K2NiBr6 in Fm-3m by r²SCAN+U+rVV10 → reflectivity at 450 nm 18 %, reflectivity at 550 nm 13 %, reflectivity at 633 nm 6 %, reflectivity at 650 nm 5 %
SrCaMnTiO$_{6}$ in P4mm by r²SCAN+U → largest magnetic moment from the spin density integrated over an atomic sphere 2.50 μB
Y$_{2}$MgHfO$_{6}$ in R3 by r²SCAN → in-plane electron effective mass m*$_{ab}$ 0.83 m₀, electron effective mass along c 0.57 m₀
Li$_{3}$Cu$_{4}$Ga$_{2}$ in P$\bar{3}$m1 by r²SCAN → interband ε$_{2}$ at 0.5 eV 100, interband ε$_{2}$ at 0.75 eV 39, interband ε$_{2}$ at 1 eV 21, interband ε$_{2}$ at 1.25 eV 14, interband ε$_{2}$ at 1.5 eV 9.4, interband ε$_{2}$ at 2 eV 3.2
CaRh$_{2}$Sb$_{2}$ in P4/nmm by r²SCAN → inverse volume compressibility 103 GPa
Li$_{2}$SrPuCl$_{8}$ in P2/m by r²SCAN+rVV10 shifted to the HSE06 gap → index of refraction at 42° to the a-axis for a wavelength of 589 nm 1.77, refractive index n along [010] at λ = 589 nm 1.82, refractive index n for 589 nm light polarised at 38° to the c axis 1.92
Sr$_{2}$PtCuIn$_{4}$ in Amm2 by r²SCAN → mean atomic volume 24.6 Å³ per atom
La$_{4}$ScMg$_{5}$ in P4/mmm by r²SCAN → density of states at the Fermi energy 0.80 per eV per atom